Simulation summary

## 1T-TiSe2, -2.4% uniaxial deformation along [1-100]
r²SCAN results
density of states N(E) averaged over approximately EF ± 0.2 eV: 0.240 states/eV per atom
mean carrier speed at the Fermi energy: 3.650 10⁵ m/s

## Au3VY2 (#166)
LDA results
density of states N(E) averaged over approximately EF ± 0.2 eV: 1.194 states/eV per atom
spin polarisation near the Fermi level: 18.19 %
largest single-site spin moment (m_max): 2.569 Bohr magnetons

## CoZr5 (#123), +3% shear deformation between [100] and [001]
r²SCAN results
density of states N(E) averaged over approximately EF ± 0.2 eV: 1.064 states/eV per atom
E(ε) − E(0): 2.735 meV per atom
stress in shear: 1.396 GPa

## AlCuNiTi (#216), -1% (001) biaxial strain
r²SCAN results
density of states N(E) averaged over approximately EF ± 0.2 eV: 0.479 states/eV per atom
mean carrier speed at the Fermi energy: 3.263 10⁵ m/s
E(ε) − E(0): 1.380 meV per atom
mean biaxial stress (tension positive): -1.671 GPa

## Y3PdIn2Al3 (P-62m)
r²SCAN results
density of states N(E) averaged over approximately EF ± 0.2 eV: 0.284 states/eV per atom

## PtTe5 (#65), P = 1.5 GPa
r²SCAN-L results
density of states N(E) averaged over approximately EF ± 0.2 eV: 0.321 states/eV per atom

## Mn2CaAs2 (#164), +3% (0001) biaxial strain
LDA results
remark: not the ground state
density of states N(E) averaged over approximately EF ± 0.2 eV: 1.293 states/eV per atom
spin polarisation near the Fermi level: -42.22 %
largest single-site spin moment (m_max): 3.828 Bohr magnetons

## ScSbFe2O6 (#146)
PBEsol+SOC results
remark: not the ground state
density of states N(E) averaged over approximately EF ± 0.2 eV: 0.649 states/eV per atom
largest single-site spin moment (m_max): 3.595 Bohr magnetons
maximum absolute local orbital moment: 0.097 Bohr magnetons

## W2N (Pnnm)
HISS+SOC results
density of states N(E) averaged over approximately EF ± 0.2 eV: 0.411 states/eV per atom

## GaAuCa4 (#123), fixed Sr4AuGa cell
LDA (VWN) results
density of states N(E) averaged over approximately EF ± 0.2 eV: 0.785 states/eV per atom

## Ru5Ge (P2/m)
PBEsol results
remark: doubtful: it relaxed to a cell whose proportions differ from the given one's by over 8%
density of states N(E) averaged over approximately EF ± 0.2 eV: 1.069 states/eV per atom
isotropic shear modulus μ (Hill approximation): 91.68 GPa
VRH Young's modulus: 248.2 GPa
polycrystalline Poisson's ratio ν (Hill average): 0.353
polycrystalline longitudinal sound velocity: 5.862 km/s
transverse acoustic velocity vT in polycrystalline form: 2.791 km/s

## Ni4NbV3 (I4/mmm)
optPBE-vdW results
density of states N(E) averaged over approximately EF ± 0.2 eV: 1.039 states/eV per atom

## Sn2GePb5 (#6), +1.5% (001) biaxial strain
r²SCAN results
density of states N(E) averaged over approximately EF ± 0.2 eV: 0.199 states/eV per atom
E(ε) − E(0): 3.411 meV per atom
mean biaxial stress (tension positive): 0.974 GPa

## Sc6O (P-31m)
PBEsol results
density of states N(E) averaged over approximately EF ± 0.2 eV: 1.476 states/eV per atom

## HfCuN2 (#156)
SCAN+rVV10 results
density of states N(E) averaged over approximately EF ± 0.2 eV: 0.857 states/eV per atom
mean carrier speed at the Fermi energy: 2.540 10⁵ m/s

## NbO (#221), P = 7.5 GPa
r²SCAN+D3(BJ) results
density of states N(E) averaged over approximately EF ± 0.2 eV: 0.328 states/eV per atom

## TaMn (Pm-3m)
SCAN+rVV10 results
density of states N(E) averaged over approximately EF ± 0.2 eV: 0.231 states/eV per atom
mean carrier speed at the Fermi energy: 7.616 10⁵ m/s

## AlPdSb (#216)
r²SCAN results
density of states N(E) averaged over approximately EF ± 0.2 eV: 0.255 states/eV per atom
mean carrier speed at the Fermi energy: 8.744 10⁵ m/s

## Ga2Ni3Mn (#164), -1.5% (0001) biaxial strain
HSE06 results
density of states N(E) averaged over approximately EF ± 0.2 eV: 0.423 states/eV per atom
spin polarisation near the Fermi level: -52.15 %
largest single-site spin moment (m_max): 4.150 Bohr magnetons

## AuPdSrSi2 (#119)
r²SCAN results
density of states N(E) averaged over approximately EF ± 0.2 eV: 0.416 states/eV per atom

## L12 Pt3Ti
LDA results
remark: doubtful
density of states N(E) averaged over approximately EF ± 0.2 eV: 0.455 states/eV per atom

## Zn2Ag3La (#191), fixed LaPt3Zn2 cell
vdW-DF-cx results
density of states N(E) averaged over approximately EF ± 0.2 eV: 0.517 states/eV per atom

## TaTiBa2O6 (#123), fixed Ba2AlTaO6 cell
SCAN+rVV10 results
density of states N(E) averaged over approximately EF ± 0.2 eV: 0.204 states/eV per atom

## InTi2C MAX phase, -1.5% uniaxial deformation along [0001]
r²SCAN+SOC results
density of states N(E) averaged over approximately EF ± 0.2 eV: 0.291 states/eV per atom
E(ε) − E(0): 2.718 meV per atom
applied uniaxial stress (σ > 0 for tension): -3.876 GPa